Task: estimate the PBEsol + dilute-defect thermodynamics result for orthorhombic ZrSi (Cmcm) (0.2 at.% excess Zr) (remark: the same calculation in r2SCAN missed its lab check on diffusion in compounds; a lower path may exist).
Answer: effective activation energy for Zr vacancy-mediated diffusion along the a axis at 300 °C (formation + migration) 7.76 eV, Arrhenius activation energy of Da for the Si antisite-vacancy pair at 300 °C, including defect formation and migration 13.76 eV and apparent activation energy of a-axis diffusion by the Zr interstitial mechanism at 300 °C, including defect formation and migration 7.40 eV

Q: What does PBEsol + dilute-defect thermodynamics give for hexagonal Zr4Al3 (P6/mmm) (0.2 at.% excess Al) (remark: the same calculation in r2SCAN missed its lab check on diffusion in compounds; a lower path may exist)?
A: The in-plane (⟂ c) effective diffusion activation energy at 300 °C, Zr vacancy mechanism, including formation and migration terms is 4.44 eV, the in-plane (basal) effective diffusion activation energy for interstitial Al at 300 °C, sum of formation and migration energies is 3.51 eV and the in-plane (basal) effective diffusion activation energy for interstitial Zr at 300 °C, sum of formation and migration energies is 5.54 eV.

Task: estimate the RPBE + dilute-defect thermodynamics result for orthorhombic ZrSi2 (Cmcm) (0.2 at.% excess Si) (remark: the same calculation in r2SCAN missed its lab check on diffusion in compounds; a lower path may exist).
Answer: apparent activation energy for diffusion parallel to c by the Zr vacancy mechanism at 300 °C, formation and migration energies combined 4.92 eV, effective activation energy for divacancy-mediated diffusion along the c axis at 300 °C (formation + migration) 3.82 eV and effective activation energy of Zr interstitial diffusion along the c axis at 300 °C (formation + migration) 7.35 eV